DFT results

Calculations on Ta2V3Cu (P6_3/mmc) with DFT (PBE) yield a formation energy per atom of -0.03 eV/atom.
Calculations on Ag3Zn3CdSn (Pmm2) with DFT-LDA (remark: doubtful: it includes the strain energy of another functional's geometry) yield a formation energy per atom of 0.05 eV/atom.
With r2SCAN meta-GGA, we obtain for nickel disilicide (I4/mmm) a formation energy per atom of 0.11 eV/atom. When NiSi2 (Fm-3m) is measured, the formation enthalpy is -94.2 kJ/mol (298 K).
With DFT (PBEsol), we obtain for NiSiAs (F-43m) a formation energy per atom of -0.18 eV/atom.
With DFT (PBE), we obtain for Nb4S7Se (Cm) (remark: doubtful: it includes the strain energy of another functional's geometry) a formation energy per atom of -1.03 eV/atom.
Calculations on TaZr2W4Al (P4/mmm) with DFT (PBE) yield a formation energy per atom of 0.19 eV/atom.
Calculations on Pb3SnTi2O9 (Cmmm) with DFT (PBEsol) yield a formation energy per atom of -2.05 eV/atom.
Calculations on Cd2PI (P3m1) with DFT-LDA yield a formation energy per atom of -0.28 eV/atom.
Calculations on HfVN2 (R-3m) with PET-OMAD-S (machine-learned potential) yield a formation energy per atom of -1.50 eV/atom.
With r2SCAN meta-GGA, we obtain for Ti2VWSi8 (C222) a formation energy per atom of -0.43 eV/atom.
With SevenNet-l3i5+D3(BJ) (machine-learned potential), we obtain for Sc3In2AlN6 (Cm) a formation energy per atom of -1.16 eV/atom.
Calculations on Ge4InBi3Te10 (Pm) with PET-MAD-S 1.6 (machine-learned potential) yield a formation energy per atom of -0.13 eV/atom.
With DFT (PBEsol), we obtain for LaTaO2Se2 (R-3m) a formation energy per atom of -1.69 eV/atom.
Calculations on ZrTi3Si4 (Pm) with DFT-LDA yield a formation energy per atom of -0.90 eV/atom.
Calculations on PbBiGaTe4 (I-4m2) with DFT (PBEsol) yield a formation energy per atom of -0.06 eV/atom.
With DFT-LDA, we obtain for MgAgP (P-62m) a formation energy per atom of -0.34 eV/atom.